First-principles data

## cubic TiNi4Cu (F-43m)
DFT (r2SCAN) results
density of electronic states at εF: 0.59 per eV per atom

## hexagonal Dy5Sb3 (P63/mcm)
r²SCAN+rVV10 results
density of electronic states at εF: 0.68 per eV per atom

## Pt2TaGa (P63/mmc)
DFT (r2SCAN) results
density of electronic states at εF: 0.62 per eV per atom

## cubic Er6Zn23 (Fm-3m)
DFT (r2SCAN) results
density of electronic states at εF: 0.30 per eV per atom

## tetragonal LaFe2SiB (I4mm)
DFT (r2SCAN) results
density of electronic states at εF: 0.53 per eV per atom

## cubic ZrRhIrZn (F-43m)
DFT (r2SCAN) results
density of electronic states at εF: 0.12 per eV per atom

## hexagonal Nb5Al4 (P63/mcm)
DFT (r2SCAN) results
density of electronic states at εF: 0.52 per eV per atom

## cubic TaNb (Fd-3m)
DFT (r2SCAN) results
density of electronic states at εF: 1.32 per eV per atom

## Ru5Rh7 (Cmmm)
DFT (r2SCAN) results
density of electronic states at εF: 0.91 per eV per atom

## Y2Zn2Al (Cmmm)
DFT (r2SCAN) results
density of electronic states at εF: 0.73 per eV per atom

## tetragonal V2CrNi (P4/mmm)
DFT (r2SCAN) results
density of electronic states at εF: 0.57 per eV per atom

## Sr2Ni5Cu5 (Pmmm)
DFT (r2SCAN) results
density of electronic states at εF: 0.47 per eV per atom

## Sr2CeBiO6 (P21/c)
DFT (r2SCAN) results
density of electronic states at εF: 0.41 per eV per atom

## Sr2PtScO6 (C2/m)
DFT (r2SCAN) results
density of electronic states at εF: 0.38 per eV per atom

## hexagonal SrIr4Ga6 (P-6m2)
DFT (r2SCAN) results
density of electronic states at εF: 0.31 per eV per atom

## orthorhombic CaNi6Sn6 (Immm)
DFT (r2SCAN) results
density of electronic states at εF: 0.59 per eV per atom

## orthorhombic Y3Pd (Pnma)
DFT (r2SCAN) results
density of electronic states at εF: 0.92 per eV per atom

## orthorhombic Sc2Co3Ga5 (Ibam)
DFT (r2SCAN) results
density of electronic states at εF: 0.35 per eV per atom

## tetragonal Ca2MgAg3Zn4 (P-4m2)
DFT (r2SCAN) results
density of electronic states at εF: 0.50 per eV per atom

## orthorhombic IrGe (Pnma)
DFT (r2SCAN) results
density of electronic states at εF: 0.51 per eV per atom

## tetragonal Hf3TcRu2 (P4/mmm)
DFT (r2SCAN) results
density of electronic states at εF: 0.33 per eV per atom

## tetragonal BaZnGa6 (P4/mmm)
DFT (r2SCAN) results
density of electronic states at εF: 0.25 per eV per atom

## monoclinic Y2Sc4Al3N3 (C2/c)
DFT (r2SCAN) results
density of electronic states at εF: 0.21 per eV per atom

## orthorhombic HfRhAs (Pnma)
DFT (r2SCAN) results
density of electronic states at εF: 0.060 per eV per atom